PBEsol gives antifluorite disodium selenide (-2% uniaxial deformation along [001]) an energy relative to the unstrained cell of 1.318 meV/atom and a uniaxial stress, positive in tension of -0.777 GPa.

PBE predicts that CaCoCl5 [C2/c] has a largest spin moment on one atom of 0.649 μB.

GW (G₀W₀@PBE) gives GeSn3O8 [P2/m] a calculated smallest direct gap of 2.525 eV.

r2SCAN predicts that CoPd [P4/mmm] (no spin) has a volume of 13 Å³/atom.